Calculated properties

DD-PBE0 on HSE06 geometries gives substitutional Ti on the B site (TiB) in cubic boron nitride (charge 0, spin 1/2, about D2d symmetry, nucleus: B with 4 N at 1.55 to 1.57 Å, 4.44 Å from the atom with the most spin, mean of 8 alike) a ¹¹B Fermi contact term A_iso of 0.34 MHz, an A_dip(¹¹B) (A∥ = A_iso + 2A_dip) of 0.28 MHz, a ¹¹B nuclear quadrupole coupling eQV_zz/h of -0.11 MHz and a net unpaired spin inside the atomic Voronoi polyhedron of 0.000 electrons.
DD-PBE0 on HSE06 geometries predicts that a B–vacancy defect pair (BGa–VGa) in zincblende gallium arsenide (charge -1, spin 1, about Cs symmetry, nucleus: B with 4 As at 2.12 to 2.16 Å, part of the defect, 2.12 Å from the atom with the most spin) has a ¹¹B Fermi contact term A_iso of -2.35 MHz, an A_dip(¹¹B) (A∥ = A_iso + 2A_dip) of 0.55 MHz, a ¹¹B nuclear quadrupole coupling eQV_zz/h of -0.33 MHz and a net unpaired spin inside the atomic Voronoi polyhedron of 0.013 electrons.
r2SCAN on HSE06 geometries gives a B–Ti defect pair (BMg–TiMg) in periclase (magnesium oxide) (charge +2, spin 1/2, about C1 symmetry, nucleus: B with 3 O at 1.40 Å and 3 Mg at 2.43 Å, part of the defect, 3.67 Å from the atom with the most spin) (remark: in a test radical the isotropic part was over 25% off the all-electron value) a ¹¹B Fermi contact term A_iso of 0.06 MHz and an A_dip(¹¹B) (A∥ = A_iso + 2A_dip) of 0.50 MHz.
HSE gives B on Al's site next to Ga on Al's site in wurtzite AlN in P63mc (charge +1, spin 1/2, about C1 symmetry, nucleus: B with 3 N at 1.52 to 1.53 Å, part of the defect, 2.7 Å from the atom with the most spin) (remark: in a test radical the isotropic part was over 25% off the all-electron value) a ¹¹B Fermi contact term A_iso of -0.81 MHz and an A_dip(¹¹B) (A∥ = A_iso + 2A_dip) of 0.78 MHz.